N on O's site in amorphous InGaZnO4 of low density (5.53 g/cm³), at an O site originally bonded to Ga at 1.86 Å, Zn at 1.96 Å, In at 2.11 Å; HSE06 (remark: a learned potential made the glass; not checked against measurements, and a related check on crystals missed; a single hole may be bound too weakly; one site in one model); effective Hubbard correlation energy U of the defect: 0.04 eV
C vacancy near the SiO2/4H-SiC interface, with SiO2 on both polar faces, 1.3 Å from the SiO2/4H-SiC(0001) interface (Si face, interface 1), on the SiC side, site bonded to 4 Si; HISS (remark: one site in one model; the defect moves or rebonds away from this site; includes a wider rearrangement of the stack; the same calculation in HSE06 missed its lab check); spacing of the (q/q−1) and (q+1/q) charge transition levels, U_eff = ε(q/q−1) − ε(q+1/q), at q = +1: 0.14 eV; spacing of the (q/q−1) and (q+1/q) charge transition levels, U_eff = ε(q/q−1) − ε(q+1/q), at q = 0: 1.51 eV